| crystal | symmetry | case | functional | calculated electronic band gap [eV] |
|---|---|---|---|---|
| O₂SeSr₂TeZn₂ | P3m1 | on the lattice of Ba2Zn2O2SeTe | DFT-HSE06 | 1.69 |
| AuGaS₂ | Cc | - | DFT (LDA) | 0.74 |
| ScGaAlN3 | P3m1 | - | DFT-r2SCAN | 1.75 |
| NSiTi₂ | R3̄m | - | PBEsol+DMFT | 0.00 |